Simulation summary

Task: estimate the DD-PBE0 on HSE06 geometries result for a defect pair of a chromium interstitial and substitutional gallium (Crᵢ–Ga_{Si}) in silicon (charge +1, spin 2, about Cs symmetry, nucleus: Cr with 1 Ga at 2.46 Å and 9 Si at 2.52 to 2.82 Å, part of the defect and with the most spin) (remark: transition-metal guests' couplings missed their lab check; the orbital term is left out, and may be large).
Answer: Fermi contact hyperfine coupling of ⁵³Cr 15.5 MHz and axial part (A∥ − A_iso)/2 of the ⁵³Cr hyperfine tensor -2.76 MHz

Task: estimate the HSE06 on r2SCAN+rVV10 geometries result for Pca2₁ HfO₂ with Sr on 3.12% and Ta on 6.25% of the cation sites (no applied stress, one quasirandom Hf₂₉Ta₂SrO₆₄ supercell, single-domain homogeneous reversal, Pbcm-mediated, O crossing from one side of the cation planes to the other).
Answer: calculated bandgap (at the transition state) 5.27 eV

Q: What does DD-PBE0 on HSE06 geometries give for Mg on Al's site next to Si on Al's site in θ-Al2O3 (C2/m) (charge +1, spin 1/2, on the Al site with 4 O at a mean 1.77 Å and the Al site with 6 O at a mean 1.93 Å, about C1 symmetry, nucleus: Mg with 6 O at 1.98 to 2.12 Å, part of the defect, 2.12 Å from the atom with the most spin) (remark: HSE06, which gave the structure, may spread the hole too far)?
A: The ²⁵Mg quadrupolar coupling constant CQ is 6.22 MHz and the N↑ − N↓ in the atom's Voronoi cell is -0.003 electrons.

Task: estimate the r2SCAN+rVV10 result for the band of the bend of OH bonded to Si (mixed with the Si-O stretch of OH bonded to Si; the higher in wavenumber of 2 such; one mode per cell) at the reacting site before the step O-H* + O-HfBr3* → (O)2HfBr2* + HBr (earlier: HfBr4 binds at O-H and loses Br as HBr) on a-SiO₂ surface at a coverage of 4.1 OH/nm² (cell area 1.5 nm²) (remark: not checked against measurements; one small patch, and a learned potential made the glass).
Answer: IR intensity per cell with the field normal to the surface 12 km/mol

Task: estimate the ωB97M-V//ωB97X-D3(BJ) result for the vapor-phase ligand metathesis of InCl₃ with BBr₃ giving InBrCl₂ and BBr₂Cl (remark: not checked against measurements).
Answer: singlet TS enthalpy at 298 K with respect to the isolated reactants (step 1 of 2) -23.1 kJ mol⁻¹

Q: What does r²SCAN give for a free-standing 0.68 nm thick (112) film of niobium arsenide (I4₁md, No. 109) (thickness: 6 atomic layers, termination: asymmetric (Nb on top), adsorbate: H (ordered, top side only), coverage: 3.2 atoms/nm²) (remark: magnetic here, unlike the bulk, perhaps spuriously)?
A: The relaxed interlayer distance between layers 1 and 2 from the top is 0.029 Å, the relaxed interlayer distance between layers 2 and 3 from the top is 2.069 Å and the relaxed interlayer distance between layers 3 and 4 from the top is 0.396 Å.

Q: What does PBEsol give for polar orthorhombic (Pca21) Hf₀.₅Zr₀.₅O₂ with N on 3.12% of the anion sites and compensating vacancies on 1.56% of the O sites ((111) film, +2% biaxial strain, Hf₁₆Zr₁₆O₆₁N₂ SQS cell, homogeneous polarization switching via Pbcm with O crossing the cation planes) (remark: the same calculation in r2SCAN+rVV10 missed its lab check; real films switch at far lower fields)?
A: The Ec,int from the path's maximum slope, forward direction is 18.1 MV/cm and the intrinsic coercive field from max. dE/dP along the path, backward switching is 17.1 MV/cm.

Task: estimate the PBE0-D3(BJ)//ωB97X-D3(BJ) result for the gas-phase abstraction Rh(cod)Cp + F → Rh(cyclo[CH2CH2CHCHCH2CHCHCH])Cp + HF (cod: 1,5-cyclooctadiene) (remark: the same calculation in ωB97M-V missed its lab check on transition metals' reaction enthalpies).
Answer: ΔH of reaction at 298 K -191.2 kJ mol⁻¹

Task: estimate the r2SCAN+rVV10 result for a Cl atom (bonded to B) of intact adsorbed BCl3 on bare monoclinic ZrO2(-111) (coverage 0.75 per nm²).
Answer: Cl–B bond length 1.80 Å and height h above the top non-H atom of the adsorbate-free slab 2.6 Å

Q: What does binary-encounter-Bethe (BEB) theory on G0W0 levels//ωB97X-D3(BJ) give for gaseous WO2Cl (name: chlorodioxotungsten) (remark: not checked against measurements)?
A: The kiz (Maxwellian, Te = 2 eV) is 1.5e-16 m³/s, the kiz (Maxwellian, Te = 3 eV) is 1.5e-15 m³/s, the kiz (Maxwellian, Te = 5 eV) is 1.2e-14 m³/s and the kiz (Maxwellian, Te = 10 eV) is 6.7e-14 m³/s.

Q: What does r²SCAN give for an ordered alloy with Pt on 1 of 16 Cu sites in copper (Fm3̄m, No. 225) (neutral Cu₁₅Pt cell of space group Im-3m, uniaxial tension along [110], other stress components relaxed)?
A: The σ_true (tension, ε = 10%) is 4.81 GPa.

Q: What does PBEsol at r2SCAN's lattice give for a defect pair of scandium substituting for silicon and chlorine substituting for carbon (ScSi–ClC) in 4H-silicon carbide (4H, q = -2, C1 defect symmetry)?
A: The minimum Cl-Si bond distance at the defect site is 2.186 Å.

Task: estimate the ωB97M-V//r2SCAN+rVV10 result for the reaction Cu* + Cl* + TMEDA(g) → Cu vacancy + CuCl(TMEDA)(g) (TMEDA = tetramethylethylenediamine) at a top Cu atom (originally bonded to 3 Cl) on CuCl(110) (1.60 nm² cell) (remark: not checked against measurements; the whole slab distorted, so it may not be the real surface).
Answer: ΔE_overall per atom removed 0.67 eV

Task: estimate the HSE06 result for a Si vacancy with added H near the interface of SiO2 on Si(001) (model 2) (2.7 Å from interface 1 on the Si side) (remark: one site in one model).
Answer: total spin magnetization in charge state 0 1 Bohr magnetons, d(H–Si), shortest bond of the H atom, q = 0 1.505 Å, IAO charge of the H atom, charge state 0 -0.09 e and max. Hirshfeld spin per atom (Si, q = 0) 0.46 Bohr magnetons

Task: estimate the HISS result for an As dangling bond (backed by two Ga) with added NH2 near the interface of Al2O3 on As-terminated GaAs(001) (d = 0.7 Å into GaAs, interface 1: upper As-term. GaAs(001)/Al₂O₃) (remark: one site in one model; the site was built around H, so may be tight; a lower structure may be missing; the passivant also bonds to other atoms; a nearby site is lower; a lower state of another sort isn't counted; not checked against measurements).
Answer: E_bind (>0 = bound) relative to free NH₂•, charge 0 before and after 2.72 eV, energy released on binding a free NH₂ radical, EF at the VBM of GaAs 1.51 eV, energy released on binding a free NH₂ radical, Fermi level at the middle of the GaAs band gap 2.32 eV and Eb (positive = bound) vs. free NH₂ radical, EF = E_CBM of GaAs 1.95 eV

Q: What does r²SCAN give for an O atom (bonded to 1 In and 2 Ga; to 1 In, 2 Ga and 1 Zn without the defect; 2.56 Å from the defect) at an O vacancy holding one H (charge -1; as H on metal; the missing O was bonded to 2 In, 1 Ga and 1 Zn; nearest metals Zn at 1.9 Å, In at 2.3 Å, In at 2.3 Å, Ga at 2.5 Å and In at 3.4 Å) in amorphous In-Ga-Zn oxide (In:Ga:Zn = 1:2:1) (remark: not checked against measurements; a learned potential made the glass; it may ionize in a larger cell; metals trap two of the electrons, and in HSE06 such forms are almost never as stable as charge +1; without the cell's charged background, about 0.2 eV higher per unit of positive charge; with the core hole its sign may differ)?
A: The O 1s XPS binding energy shift (initial-state approximation) referenced to the mean of all O sites in the defect-free film is 0.55 eV and the defect-induced initial-state shift in the O 1s binding energy of the same atom is -0.06 eV.